DFT results

r²SCAN predicts that an In atom (with a share of the trapped electrons; neighbours O at 2.19, 2.21, 2.22, 2.34 and 2.52 Å; nearest metal In at 2.66 Å; 4.64 Å from the defect) at an O vacancy holding one H (charge -1; as H on metal; the missing O was bonded to 1 In, 1 Ga and 1 Zn; nearest metals Zn at 1.5 Å, Ga at 2.0 Å, In at 2.8 Å, In at 3.2 Å and Ga at 3.3 Å) in non-crystalline InGaZnO4 formed by cooling at 270 kelvin per picosecond (remark: not checked against measurements; a learned potential made the glass; it may ionize in a larger cell; metals trap two of the electrons, and in HSE06 such forms are almost never as stable as charge +1; without the cell's charged background, about 0.2 eV higher per unit of positive charge; with the core hole its sign may differ) has an initial-state contribution to the In 1s binding energy shift from the average over In atoms in the defect-free film of 0.03 eV and a ΔE_B(In 1s, initial state) with respect to the same site in the defect-free cell of -0.14 eV.
r²SCAN predicts that an In atom (neighbours O at 2.08, 2.12, 2.18, 2.30, 2.31 and 2.36 Å; nearest metal Ga at 3.01 Å; 2.6 Å from the defect) at interstitial H (charge +1; as a hydroxyl; nearest metals In at 2.6 Å, In at 2.8 Å, Ga at 2.8 Å, In at 2.9 Å and Ga at 3.1 Å) in amorphous mixed oxide of indium, gallium and zinc in the atomic proportions 2:1:1 (remark: not checked against measurements; a learned potential made the glass; without the cell's charged background, about 0.2 eV higher per unit of positive charge; with the core hole its sign may differ) has an initial-state contribution to the In 1s binding energy shift from the average over In atoms in the defect-free film of 0.64 eV and a ΔE_B(In 1s, initial state) with respect to the same site in the defect-free cell of 0.45 eV.